* YAuSnTe3 (Pnma, No. 62): r2SCAN+rVV10 b-axis hole effective mass 0.15 m_0, c-axis hole effective mass 0.63 m_0, effective mass of holes in the a direction 0.65 m_0
* MgMnBr4 (P2/m, No. 10): r2SCAN+U+rVV10 b-axis hole effective mass 0.62 m_0, hole effective mass at 17° from [101] 10 m_0, hole effective mass at 20° from [10−1] 14 m_0